Q: What does HSE06 + spin-orbit coupling give for the Si$_{0.375}$Ge$_{0.625}$–Si$_{0.5}$Ge$_{0.5}$ heterointerface (substrate: Si(001))?
A: The electron barrier from the first layer into the second is -0.0468 eV, the hole barrier from the first layer into the second is 0.135 eV, the calculated first layer's gap is 0.693 eV and the calculated second layer's gap is 0.781 eV.

Task: estimate the HSE06 + spin-orbit coupling result for the InAs–AlSb heterointerface (substrate: In$_{0.9}$Ga$_{0.1}$As(110)).
Answer: electron barrier from the first layer into the second 1.18 eV, hole barrier from the first layer into the second -0.295 eV, calculated first layer's gap 0.328 eV and calculated second layer's gap 1.21 eV
As measured, the interface of AlSb with InAs has a conduction band offset of 1.35 eV (AlSb's edge is the higher, 300 K) and a valence band offset of 0.13 eV (in size).

Q: What does HSE06 + spin-orbit coupling give for the GaAs–In$_{0.25}$Al$_{0.5625}$Ga$_{0.1875}$As heterointerface (substrate: GaAs(001))?
A: The electron barrier from the first layer into the second is 0.263 eV, the hole barrier from the first layer into the second is 0.211 eV, the calculated first layer's gap is 1.30 eV and the calculated second layer's gap is 1.78 eV.

Task: estimate the HSE06 + spin-orbit coupling result for Al0.0625Ga0.9375Sb/In0.125Al0.75Ga0.125Sb on Al0.0625Ga0.9375Sb(110).
Answer: electron barrier from the first layer into the second 0.391 eV, hole barrier from the first layer into the second 0.218 eV, calculated first layer's gap 0.631 eV and calculated second layer's gap 1.24 eV

Q: What does a dielectric-dependent hybrid + spin-orbit coupling give for the PbSn$_{0.5}$Ti$_{0.5}$O$_{3}$–SrSn$_{0.5}$Ti$_{0.5}$O$_{3}$ heterointerface (substrate: PbSn$_{0.5}$Ti$_{0.5}$O$_{3}$(001)) (remark: this method failed a lab check: barrier for electrons)?
A: The electron barrier from the first layer into the second is 0.850 eV.

Q: What does HSE06 + spin-orbit coupling give for the Si$_{0.3125}$Ge$_{0.5625}$Sn$_{0.125}$–Si$_{0.4375}$Ge$_{0.5625}$ heterointerface (substrate: Si$_{0.625}$Ge$_{0.375}$(001))?
A: The electron barrier from the first layer into the second is 0.0223 eV, the hole barrier from the first layer into the second is 0.400 eV, the calculated first layer's gap is 0.493 eV and the calculated second layer's gap is 0.916 eV.

Q: What does HSE06 + spin-orbit coupling give for the CdSe$_{0.625}$Te$_{0.375}$–CdSe heterointerface (substrate: ZnTe(001))?
A: The electron barrier from the first layer into the second is -0.179 eV, the hole barrier from the first layer into the second is 0.493 eV, the calculated first layer's gap is 1.07 eV and the calculated second layer's gap is 1.38 eV.

Q: What does HSE06 + spin-orbit coupling give for the Ge$_{0.875}$Sn$_{0.125}$–Si$_{0.09375}$Ge$_{0.78125}$Sn$_{0.125}$ heterointerface (substrate: Ge$_{0.9}$Sn$_{0.1}$(001))?
A: The electron barrier from the first layer into the second is 0.177 eV, the hole barrier from the first layer into the second is 0.0838 eV, the calculated first layer's gap is 0.280 eV and the calculated second layer's gap is 0.542 eV.

Task: estimate the HSE06 + spin-orbit coupling result for the Al$_{0.8125}$Ga$_{0.1875}$N–In$_{0.125}$Al$_{0.75}$Ga$_{0.125}$N heterointerface (substrate: Al$_{0.5625}$Ga$_{0.4375}$N(0001)).
Answer: electron barrier from the first layer into the second -0.613 eV, calculated first layer's gap 4.96 eV and calculated second layer's gap 4.12 eV

Q: What does HSE06 + spin-orbit coupling give for the GaN–In$_{0.3125}$Al$_{0.1875}$Ga$_{0.5}$N heterointerface (substrate: GaN(10$\bar{1}$0))?
A: The electron barrier from the first layer into the second is -0.560 eV, the calculated first layer's gap is 3.22 eV and the calculated second layer's gap is 2.47 eV.

Task: estimate the HSE06 + spin-orbit coupling result for the In$_{0.1875}$Al$_{0.625}$Ga$_{0.1875}$N–Al$_{0.625}$Ga$_{0.375}$N heterointerface (substrate: Al$_{0.625}$Ga$_{0.375}$N(0001)).
Answer: electron barrier from the first layer into the second 0.652 eV, calculated first layer's gap 3.69 eV and calculated second layer's gap 4.61 eV

Q: What does HSE06 + spin-orbit coupling give for the In$_{0.375}$Ga$_{0.625}$As$_{0.8125}$Sb$_{0.1875}$–GaAs$_{0.625}$Sb$_{0.375}$ heterointerface (substrate: GaAs$_{0.625}$Sb$_{0.375}$(110))?
A: The electron barrier from the first layer into the second is 0.242 eV, the hole barrier from the first layer into the second is -0.0581 eV, the calculated first layer's gap is 0.573 eV and the calculated second layer's gap is 0.757 eV.

Q: What does a dielectric-dependent hybrid + spin-orbit coupling give for the CaZrO$_{3}$–Ca$_{0.5}$Pb$_{0.5}$SnO$_{3}$ heterointerface (substrate: Ca$_{0.5}$Pb$_{0.5}$SnO$_{3}$(001)) (remark: this method failed a lab check: barrier for electrons)?
A: The electron barrier from the first layer into the second is -1.66 eV.

Task: estimate the a dielectric-dependent hybrid + spin-orbit coupling result for the SrZrO$_{3}$–SrHf$_{0.25}$Ti$_{0.75}$O$_{3}$ heterointerface (substrate: NdScO$_{3}$(001)) (remark: this method failed a lab check: barrier for electrons).
Answer: electron barrier from the first layer into the second -1.54 eV

Q: What does HSE06 + spin-orbit coupling give for Si0.9375Ge0.0625/Si0.6875Ge0.3125 on Si(001)?
A: The electron barrier from the first layer into the second is 0.0836 eV, the hole barrier from the first layer into the second is -0.261 eV, the calculated first layer's gap is 1.07 eV and the calculated second layer's gap is 0.896 eV.

Q: What does HSE06 + spin-orbit coupling give for the In$_{0.3125}$Ga$_{0.6875}$As–GaAs heterointerface (substrate: GaAs(001))?
A: The electron barrier from the first layer into the second is 0.288 eV, the hole barrier from the first layer into the second is 0.138 eV, the calculated first layer's gap is 0.878 eV and the calculated second layer's gap is 1.30 eV.

Q: What does HSE06 + spin-orbit coupling give for AlP/In0.3125Al0.6875As on GaAs(001)?
A: The electron barrier from the first layer into the second is 0.517 eV, the hole barrier from the first layer into the second is -0.649 eV, the calculated first layer's gap is 1.89 eV and the calculated second layer's gap is 1.75 eV.

Q: What does HSE06 + spin-orbit coupling give for the In$_{0.9375}$Al$_{0.0625}$P–In$_{0.125}$Al$_{0.6875}$Ga$_{0.1875}$As heterointerface (substrate: InP(001))?
A: The electron barrier from the first layer into the second is 0.417 eV, the hole barrier from the first layer into the second is -0.235 eV, the calculated first layer's gap is 1.48 eV and the calculated second layer's gap is 1.67 eV.

Q: What does a dielectric-dependent hybrid + spin-orbit coupling give for the Ba$_{0.5}$Sr$_{0.5}$HfO$_{3}$–Ba$_{0.5}$Pb$_{0.5}$HfO$_{3}$ heterointerface (substrate: SrSnO$_{3}$(001)) (remark: this method failed a lab check: barrier for electrons)?
A: The electron barrier from the first layer into the second is -1.15 eV.

Task: estimate the HSE06 + spin-orbit coupling result for the In$_{0.0625}$Al$_{0.75}$Ga$_{0.1875}$Sb–In$_{0.25}$Ga$_{0.75}$Sb heterointerface (substrate: GaSb(110)).
Answer: electron barrier from the first layer into the second -0.492 eV, hole barrier from the first layer into the second -0.369 eV, calculated first layer's gap 1.29 eV and calculated second layer's gap 0.428 eV

Q: What does HSE06 + spin-orbit coupling give for the GaN–In$_{0.0625}$Al$_{0.3125}$Ga$_{0.625}$N heterointerface (substrate: GaN(10$\bar{1}$0))?
A: The electron barrier from the first layer into the second is 0.144 eV, the calculated first layer's gap is 3.22 eV and the calculated second layer's gap is 3.43 eV.

Q: What does HSE06 + spin-orbit coupling give for the MgS$_{0.0625}$Se$_{0.9375}$–Zn$_{0.125}$Cd$_{0.875}$S heterointerface (substrate: InP(001))?
A: The electron barrier from the first layer into the second is -1.13 eV, the hole barrier from the first layer into the second is -0.293 eV, the calculated first layer's gap is 3.54 eV and the calculated second layer's gap is 2.12 eV.

Task: estimate the HSE06 + spin-orbit coupling result for the Hg$_{0.3125}$Zn$_{0.6875}$Se–MgS$_{0.625}$Te$_{0.375}$ heterointerface (substrate: InP(001)).
Answer: electron barrier from the first layer into the second 1.41 eV, hole barrier from the first layer into the second 0.112 eV, calculated first layer's gap 1.21 eV and calculated second layer's gap 2.73 eV

Task: estimate the HSE06 + spin-orbit coupling result for the Hg$_{0.0625}$Mg$_{0.9375}$S–MgS heterointerface (substrate: GaAs(110)).
Answer: electron barrier from the first layer into the second 0.472 eV, hole barrier from the first layer into the second 0.268 eV, calculated first layer's gap 3.79 eV and calculated second layer's gap 4.53 eV

Q: What does HSE06 + spin-orbit coupling give for the InP–In$_{0.6875}$Al$_{0.3125}$As$_{0.5}$P$_{0.5}$ heterointerface (substrate: InP(110))?
A: The electron barrier from the first layer into the second is 0.167 eV, the hole barrier from the first layer into the second is -0.119 eV, the calculated first layer's gap is 1.38 eV and the calculated second layer's gap is 1.43 eV.

Task: estimate the HSE06 + spin-orbit coupling result for In0.4375Ga0.5625As0.75P0.25/In0.875Al0.0625Ga0.0625As on In0.375Al0.625As(001).
Answer: electron barrier from the first layer into the second -0.257 eV, hole barrier from the first layer into the second -0.188 eV, calculated first layer's gap 0.935 eV and calculated second layer's gap 0.490 eV

Task: estimate the a dielectric-dependent hybrid + spin-orbit coupling result for the β-Al$_{0.25}$In$_{0.5}$Ga$_{1.25}$O$_{3}$–β-Al$_{0.5}$In$_{0.25}$Ga$_{1.25}$O$_{3}$ heterointerface (substrate: β-Al$_{0.25}$In$_{0.5}$Ga$_{1.25}$O$_{3}$(010)).
Answer: electron barrier from the first layer into the second 0.415 eV, calculated first layer's gap 4.54 eV and calculated second layer's gap 4.98 eV

Q: What does HSE06 + spin-orbit coupling give for the Al$_{0.75}$Ga$_{0.25}$Sb–Al$_{0.75}$Ga$_{0.25}$P$_{0.3125}$Sb$_{0.6875}$ heterointerface (substrate: InAs$_{0.375}$P$_{0.625}$(001))?
A: The electron barrier from the first layer into the second is -0.124 eV, the hole barrier from the first layer into the second is 0.300 eV, the calculated first layer's gap is 1.11 eV and the calculated second layer's gap is 1.28 eV.

Q: What does a dielectric-dependent hybrid + spin-orbit coupling give for the β-Al$_{0.25}$In$_{0.25}$Ga$_{1.5}$O$_{3}$–β-Ga$_{2}$O$_{3}$ heterointerface (substrate: β-Ga$_{2}$O$_{3}$($\bar{2}$01))?
A: The electron barrier from the first layer into the second is -0.0993 eV, the calculated first layer's gap is 5.05 eV and the calculated second layer's gap is 5.05 eV.

Q: What does a dielectric-dependent hybrid + spin-orbit coupling give for the PbHfO$_{3}$–BaSn$_{0.5}$Ge$_{0.5}$O$_{3}$ heterointerface (substrate: PbHf$_{0.25}$Sn$_{0.75}$O$_{3}$(001)) (remark: this method failed a lab check: barrier for electrons)?
A: The electron barrier from the first layer into the second is -2.69 eV.

Task: estimate the HSE06 + spin-orbit coupling result for the Al$_{0.6875}$Ga$_{0.3125}$As$_{0.375}$P$_{0.625}$–AlAs$_{0.6875}$P$_{0.3125}$ heterointerface (substrate: GaAs(001)).
Answer: electron barrier from the first layer into the second -0.0239 eV, hole barrier from the first layer into the second 0.0930 eV, calculated first layer's gap 1.86 eV and calculated second layer's gap 1.93 eV

Task: estimate the HSE06 + spin-orbit coupling result for the Si$_{0.9375}$Sn$_{0.0625}$–Si heterointerface (substrate: Si(001)).
Answer: electron barrier from the first layer into the second 0.0195 eV, hole barrier from the first layer into the second 0.257 eV, calculated first layer's gap 0.846 eV and calculated second layer's gap 1.12 eV